Simulation summary

tetragonal intermetallic Pt8Ag (I4/mmm, tetragonal) by PET-OMAD-S (machine-learned potential) -> formation energy from the elements 0.1 eV/atom
half-Heusler ZrRuSb by r2SCAN+SOC (remark: doubtful: it includes the strain energy of another functional's geometry) -> formation energy from the elements -0.7 eV/atom
tetragonal intermetallic BaCa2Mg (P4/mmm, tetragonal) by mBEEF (remark: doubtful: it includes the strain energy of another functional's geometry) -> formation energy from the elements 0.0 eV/atom
tetragonal intermetallic Mn4Pt4Ni5 (I4/m, tetragonal) by PET-OMat-S (machine-learned potential) (remark: not the ground state) -> formation energy from the elements -0.2 eV/atom
Hg2ZnTe3 (Cc) by r2SCAN -> formation energy from the elements -0.3 eV/atom
orthorhombic MgZn5GeO8 (Immm, orthorhombic) by SCAN+rVV10 -> formation energy from the elements -1.9 eV/atom
hexagonal scandium zirconium oxide Sc2ZrO (P63/mmc, hexagonal) by LDA (remark: doubtful: it includes the strain energy of another functional's geometry) -> formation energy from the elements -1.7 eV/atom
tetragonal rubidium sodium manganese fluoride Rb2NaMnF6 (I4/mmm, tetragonal) by PBEsol -> formation energy from the elements -2.7 eV/atom
tetragonal intermetallic Cr12GaSn2 (I4/m, tetragonal) by PBEsol -> formation energy from the elements 0.1 eV/atom
tetragonal scandium manganese germanide Sc2MnGe2 (P4/mbm, tetragonal) by PET-OMat-S (machine-learned potential) (remark: not the ground state) -> formation energy from the elements -0.6 eV/atom
Tl4CdHgSi2Te8 (P-42m) by r2SCAN -> formation energy from the elements -0.3 eV/atom
monoclinic Rb2KNaPb4Sb4 (Cm, monoclinic) by PET-MAD-S 1.6+D3(BJ) (machine-learned potential) -> formation energy from the elements -0.4 eV/atom
monoclinic PdNi5Te3Se5 (Cm, monoclinic) by MACE-MPA-0 (machine-learned potential) -> formation energy from the elements -0.3 eV/atom
monoclinic ordered Hf2.5Zr0.5O (C2, monoclinic) by PBEsol -> formation energy from the elements -1.5 eV/atom
MgCdSSe (Cm) by PBEsol -> formation energy from the elements -0.9 eV/atom
monoclinic zirconium molybdenum selenide ZrMoSe4 (Cm, monoclinic) by rVV10 -> formation energy from the elements -0.8 eV/atom